Computed values

orthorhombic V₆FeRu [Cmmm] | DFT (r2SCAN) (remark: metallic, and in good metals electrons carry most of the heat) | B/G: 1.98 | longitudinal wave velocity: 6.21 km s⁻¹ | transverse sound velocity: 3.42 km s⁻¹ | vm: 3.81 km s⁻¹ | Debye temperature TD: 485 K | minimum lattice thermal conductivity: 1.3 W/m·K
orthorhombic La₇Ru₂Ag₂ [Cmmm] | DFT (r2SCAN) | volume-specific absorption cross-section σ_abs/V of a small sphere in H₂O (400–700 nm): 17 μm²/μm³ | volume-specific absorption cross-section σ_abs/V of a small sphere in H₂O (700–1350 nm): 6.5 μm²/μm³
tetragonal CrH₂ (chromium dihydride) [I4/mmm] | DFT (r2SCAN) | elastic stiffness constant C11: 183 GPa | elastic stiffness constant C12: 74.6 GPa | elastic stiffness constant C13: 44.2 GPa | elastic stiffness constant C33: 207 GPa | elastic stiffness constant C44: 55.9 GPa | elastic stiffness constant C66: 68.2 GPa
monoclinic La₂Ru₂Zn₃ [C2/m] | DFT (r2SCAN) | real relative permittivity (n² − k²) at 633 nm: 2.0 | imaginary part of the dielectric function at 633 nm: 20
La7Rh4Pt [Cm] | DFT (r2SCAN) | DOS at the Fermi level: 0.67 per eV per atom
tetragonal CaYSe₂F [P4/nmm] | r2SCAN + spin-orbit coupling | energy separation of the spin-split valence bands: 0.00 meV | VB spin-splitting coefficient α: 0.00 eV Å | conduction-electron spin splitting: 0.00 meV | spin-splitting coefficient α for conduction electrons: 0.00 eV Å
orthorhombic MgAgAu [Imm2] | DFT (r2SCAN) | Ag 4d electron count per atom (filled states): 9.9 | occupied Ag 4d band center relative to the Fermi level: -5.04 eV | Au 5d electron count per atom (filled states): 9.8 | occupied Au 5d band center relative to the Fermi level: -4.71 eV
VMo3Se8 [P-6m2] | r2SCAN+rVV10 | nearest-neighbour bond length d(V–Se): 2.49 Å | nearest-neighbour bond length d(Mo–Se): 2.53 Å
BaLaAsO [Pmc21] | r2SCAN+rVV10 | nearest-neighbour bond length d(La–O): 2.33 Å | nearest-neighbour bond length d(Ba–O): 2.55 Å | nearest-neighbour bond length d(La–As): 3.12 Å
Y3ScIn12 [P4/mmm] | DFT (r2SCAN) | bandwidth of hyperbolic dispersion: 0.00 eV | absorptive part ε2 of the interband dielectric function averaged from 800 to 2500 nm: 35
KCeCdBr6 [P-31c] | r2SCAN+U | E_hull: 33 meV atom⁻¹ | density ρ: 3.83 g/cc
Y2InAl [P4/mmm] | DFT (r2SCAN) | average Bader volume per Y atom: 18.2 Å3 | average Bader volume per In atom: 33.0 Å3 | average Bader volume per Al atom: 30.4 Å3